Simulation summary

Formula & Symmetry & Case & Method & Result \\
\hline
layered perovskite VSr2O4 & - & Al(V), 1 out of 5 & r2SCAN & a 3.795 Å; lattice constant c 12.60 Å; mean dopant-site bond length (CN = 6) 1.926 Å; relative variation of the volume per atom -0.756 % \\
potassium tantalate (KTaO3) & #221 & Re(Ta), 1 out of 7 & r2SCAN & a 3.986 Å; mean dopant-site bond length (CN = 6) 1.970 Å; relative variation of the volume per atom -0.738 % \\
AuCo2Sc5 & #69 & - & r2SCAN & a 9.704 Å; lattice parameter b 9.705 Å; lattice constant c 12.84 Å \\
ordered PbSe0.5Te0.5 & #25 & P(Se), 1 out of 8 & r2SCAN & a 4.455 Å; lattice parameter b 6.327 Å; lattice constant c 4.610 Å; mean dopant-site bond length (CN = 6) 3.026 Å; relative variation of the volume per atom -0.859 % \\